When the (010) Rh2O3(II)-type Ga₂O₃ surface (thickness t = 5.0 Å) is calculated with HSEsol, the ionisation energy is 7.63 eV. We ran mBEEF on a Bi-for-Te substitution in a sheet of O₇SeTe₂ (substitution level 1/8) and found that its ionisation energy is 8.53 eV.